PET-OMat-S (machine-learned potential) run on BaPdRhCd [Pmn21] (remark: doubtful: the cell and its end members may not have kept one structure) finished: alloy formation enthalpy from the Pmmn parent compounds BaPd2Cd and BaRh2Cd = 31.49 meV/atom